We ran r²SCAN+U+rVV10 on Cs2LiNiI6 (P-3m1) and found that its nearest neighbours (Ni–I) is 2.75 Å, its nearest neighbours (Li–I) is 2.91 Å and its nearest neighbours (Cs–I) is 3.94 Å. We ran DFT (r2SCAN) on K2AuHF6 (P-1, triclinic) and found that its nearest neighbours (H–F) is 1.14 Å, its nearest neighbours (Au–F) is 1.93 Å and its nearest neighbours (K–F) is 2.58 Å. When AuHf4C2 (Cmcm, orthorhombic) is calculated with DFT (r2SCAN), the nearest neighbours (Hf–C) is 2.27 Å and the nearest neighbours (Hf–Au) is 2.72 Å. We ran DFT (r2SCAN) on Cu4SrAs2 (R-3m, rhombohedral) and found that its nearest neighbours (Cu–As) is 2.43 Å and its nearest neighbours (Sr–As) is 3.14 Å. We ran DFT (r2SCAN) on spinel Rh2MgO4 and found that its nearest neighbours (Mg–O) is 2.00 Å and its nearest neighbours (Rh–O) is 2.05 Å. When C12H18Cl4N2 (P-1) is calculated with r²SCAN+rVV10, the nearest neighbours (H–N) is 1.04 Å, the nearest neighbours (C–H) is 1.08 Å, the nearest neighbours (C–C) is 1.39 Å, the nearest neighbours (C–N) is 1.46 Å, the nearest neighbours (C–Cl) is 1.76 Å and the nearest neighbours (H–Cl) is 2.06 Å. We ran DFT (r2SCAN) on LaGd2Mg3CdIn2 (Amm2) and found that its nearest neighbours (Mg–Cd) is 2.93 Å, its nearest neighbours (Mg–In) is 2.94 Å, its nearest neighbours (Gd–Cd) is 3.21 Å and its nearest neighbours (La–Cd) is 3.31 Å. We ran DFT (r2SCAN) on Pt6RhW2 (C2/m, monoclinic) and found that its nearest neighbours (W–Pt) is 2.71 Å, its nearest neighbours (Pt–Pt) is 2.72 Å and its nearest neighbours (Rh–Pt) is 2.72 Å. We ran DFT (r2SCAN) on Hf2TiC3 (Pnma) and found that its nearest neighbours (Ti–C) is 2.20 Å and its nearest neighbours (Hf–C) is 2.26 Å. We ran r²SCAN+rVV10 on K2RbSbCl6 (R3, rhombohedral) and found that its nearest neighbours (Sb–Cl) is 2.61 Å, its nearest neighbours (K–Cl) is 3.08 Å and its nearest neighbours (Rb–Cl) is 3.17 Å. When Ir5Cr (P-62m, hexagonal) is calculated with DFT (r2SCAN), the nearest neighbours (Cr–Ir) is 2.68 Å and the nearest neighbours (Ir–Ir) is 2.68 Å. When CoLaP (P6_3/mmc, hexagonal) is calculated with DFT (r2SCAN), the nearest neighbours (Co–P) is 2.28 Å and the nearest neighbours (La–Co) is 3.12 Å. We ran DFT (r2SCAN) on FePaH5 (Immm, orthorhombic) and found that its nearest neighbours (Fe–H) is 1.58 Å and its nearest neighbours (Pa–H) is 2.22 Å. We ran DFT (r2SCAN) on AlFe3Nb2 (P6_3/mmc, hexagonal) and found that its nearest neighbours (Fe–Fe) is 2.36 Å, its nearest neighbours (Fe–Al) is 2.49 Å and its nearest neighbours (Nb–Al) is 2.86 Å. We ran DFT (r2SCAN) on IrTa2Ti (P4_2/mmc, tetragonal) and found that its nearest neighbours (Ti–Ti) is 2.54 Å, its nearest neighbours (Ta–Ta) is 2.55 Å and its nearest neighbours (Ta–Ir) is 2.84 Å. We ran DFT (r2SCAN) on V4Rh4Pd5 (I4/m) and found that its nearest neighbours (V–Rh) is 2.53 Å, its nearest neighbours (V–Pd) is 2.59 Å and its nearest neighbours (Pd–Pd) is 2.72 Å. When SnNiCoMg (F-43m, cubic) is calculated with DFT (r2SCAN), the nearest neighbours (Co–Sn) is 2.66 Å and the nearest neighbours (Mg–Ni) is 2.66 Å. We ran r²SCAN+U on Cr2MgCuBa2F14 (C2/c, monoclinic) and found that its nearest neighbours (Cr–F) is 1.89 Å, its nearest neighbours (Cu–F) is 1.91 Å, its nearest neighbours (Mg–F) is 2.07 Å and its nearest neighbours (Ba–F) is 2.64 Å. We ran DFT (r2SCAN) on Ca2Ni4Ge3Si (P-4m2) and found that its nearest neighbours (Ni–Ge) is 2.35 Å, its nearest neighbours (Ni–Si) is 2.35 Å and its nearest neighbours (Ca–Ni) is 3.09 Å. When YPoI (Pmmn) is calculated with r²SCAN+rVV10, the nearest neighbours (Y–I) is 3.04 Å and the nearest neighbours (Y–Po) is 3.13 Å. When EuMgSi2O6 (C2/c) is calculated with DFT (r2SCAN), the nearest neighbours (Si–O) is 1.59 Å, the nearest neighbours (Mg–O) is 2.07 Å and the nearest neighbours (Eu–O) is 2.50 Å. When CuNa2Cs3F9 (P-3m1, trigonal) is calculated with DFT (r2SCAN), the nearest neighbours (Cu–F) is 1.89 Å, the nearest neighbours (Na–F) is 2.28 Å and the nearest neighbours (Cs–F) is 3.06 Å. We ran DFT (r2SCAN) on ZnMg2 (P6_222, hexagonal) and found that its nearest neighbours (Zn–Zn) is 2.69 Å and its nearest neighbours (Mg–Zn) is 2.80 Å. We ran DFT (r2SCAN) on Ni6CoFe3 (P2_1/m, monoclinic) and found that its nearest neighbours (Ni–Ni) is 2.43 Å, its nearest neighbours (Fe–Co) is 2.44 Å and its nearest neighbours (Fe–Ni) is 2.45 Å. When zinc-blende BePo (F-43m) is calculated with DFT (r2SCAN), the nearest neighbours (Be–Po) is 2.54 Å. When Al4In3MgBa2 (P-4m2, tetragonal) is calculated with DFT (r2SCAN), the nearest neighbours (In–Al) is 2.76 Å, the nearest neighbours (Mg–Al) is 2.86 Å and the nearest neighbours (Ba–In) is 3.61 Å. We ran DFT (r2SCAN) on Co3TaB2 (Imma, orthorhombic) and found that its nearest neighbours (B–B) is 2.00 Å, its nearest neighbours (Co–B) is 2.00 Å and its nearest neighbours (Ta–B) is 2.50 Å. We ran DFT (r2SCAN) on V2UNa3S6 (C2/m, monoclinic) and found that its nearest neighbours (V–S) is 2.53 Å, its nearest neighbours (U–S) is 2.67 Å and its nearest neighbours (Na–S) is 2.77 Å. When PaSr2Tl3Se6 (C2/m, monoclinic) is calculated with r²SCAN+rVV10, the nearest neighbours (Pa–Se) is 2.78 Å, the nearest neighbours (Sr–Se) is 3.08 Å and the nearest neighbours (Tl–Se) is 3.23 Å. When UNiSrS4 (P2_1/m, monoclinic) is calculated with DFT (r2SCAN), the nearest neighbours (Ni–S) is 2.16 Å, the nearest neighbours (U–S) is 2.67 Å and the nearest neighbours (Sr–S) is 2.95 Å. We ran r²SCAN+U on MoSnO2 (P2/c, monoclinic) and found that its nearest neighbours (Mo–O) is 2.15 Å and its nearest neighbours (Sn–O) is 2.29 Å. We ran DFT (r2SCAN) on SrSi2 (P4_332, cubic) and found that its nearest neighbours (Si–Si) is 2.39 Å and its nearest neighbours (Sr–Si) is 3.26 Å.